Simulation summary

underdense amorphous InGaZnO4 of density 4.75 g/cm³, In atom (bonded to 4 O at 2.04 to 2.14 Å), quenched sample no. 4, free of defects | r2SCAN with semicore states (remark: such values missed their lab check, which had only other elements; a learned potential made the glass) | ¹¹⁵In nuclear quadrupole coupling constant (C_Q) 218 MHz